At the LDA level, hexagonal YRh2Zn3 (space group P6/mmm) shows a density of states within about 0.2 eV of the Fermi level of 0.577 states/eV per atom.
According to rev-vdW-DF2, InAg (space group P63/mmc) (remark: without LO-TO splitting) has a top optical phonon of 166 cm-1.
According to Stillinger-Weber (force field), CdHgZnS3 (space group Imm2) (remark: without LO-TO splitting) has a top optical phonon of 442 cm-1.
At the r²SCAN level, Sb3As (space group R-3m) shows a density of 6.083 g/cm³, a mean distance to the nearest neighbour of 2.713 Å, a lattice constant a of 8.371 Å and a mean distance from the As site to its 3 nearest neighbours of 2.713 Å.
According to GGA-PBEsol, tetragonal AgInCl4 (space group I-4) has a volume of 30.4 Å³/atom.
At the GGA-PBEsol level, trigonal Al2TaC3 (space group P-3m1) (-1% biaxial strain in the (10-10) plane) shows a density of states within about 0.2 eV of the Fermi level of 0.303 states/eV per atom, an energy relative to the unstrained cell of 2.901 meV/atom and a mean in-plane stress, positive in tension of -4.709 GPa.
At the r²SCAN level, Cs2LaLuS4 (space group P-3m1) (remark: without LO-TO splitting) shows a top optical phonon of 280 cm-1.
At the HSE level, orthorhombic WMoCSi (space group Pmm2) shows a calculated band gap of 0.00 eV.
At the r2SCAN+rVV10 level, tetragonal BaVO2H (space group P4/mmm) shows a net moment of 0.40 μB/atom.
According to MS0, Sn3GeSi6 (space group R3m) has a mean electron mass of 0.28 m_e.
At the PET-OMAD-S (machine-learned potential) level, rhombohedral NaScS2 (space group R-3m) shows an energy of formation of -1.80 eV/atom.
At the mBEEF level, orthorhombic RhPtAl2 (space group Pmmm) shows a density of states within about 0.2 eV of the Fermi level of 0.258 states/eV per atom and a mean Fermi velocity of 8.335 10⁵ m/s.
According to LDA, tetragonal AgMn2GaTe4 (space group I-42m) (on the lattice of AgMn2InTe4) has a largest spin moment on one atom of 4.037 μB.
At the PET-OMat-S+D3(BJ) (machine-learned potential) level, orthorhombic CuC4N3 (space group Ima2) (on the lattice of AgC4N3) (remark: without LO-TO splitting) shows a top optical phonon of 2193 cm-1.
At the PET-MAD-S 1.6+D3(BJ) (machine-learned potential) level, orthorhombic MgCdSTe (space group Pmm2) shows a volume of 28.3 Å³/atom.
According to rev-vdW-DF2, tetragonal TaSiAs (space group P4/nmm) has a calculated band gap of 0.00 eV.
According to GGA-PBEsol, tetragonal Ca2GeSiN4 (space group I-4) has an elastic Debye temperature of 582.7 K.
According to r2SCAN-L, CsSiTe3 (space group P-1) has a mean electron mass of 0.54 m_e.
According to PET-OMAD-S+D3(BJ) (machine-learned potential), MgTiRhGa (space group F-43m) has an energy of formation of -0.55 eV/atom.
According to r2SCAN+D3(BJ), orthorhombic Na3HF2 (space group Immm) (+1.6% uniaxial strain along [001], other dimensions held) has a calculated smallest direct gap of 5.961 eV.
At the PET-OMat-S (machine-learned potential) level, NiAs-type PtSn (space group P6_3/mmc) (remark: without LO-TO splitting) shows a top optical phonon of 180 cm-1.
At the GGA-PBEsol level, γ-iron disilicide (+1% biaxial strain in the (111) plane) (remark: without LO-TO splitting) shows a top optical phonon of 322 cm-1.
According to HISS, MnP-type nickel monosilicide (space group Pnma) (+2.25% uniaxial strain along [010]) has a density of states within about 0.2 eV of the Fermi level of 0.162 states/eV per atom, an energy relative to the unstrained cell of 2.994 meV/atom and a uniaxial stress, positive in tension of 3.167 GPa.
At the GGA-PBEsol level, orthorhombic MgZn3S3Te (space group Pmn2_1) shows a static permittivity of 9.2.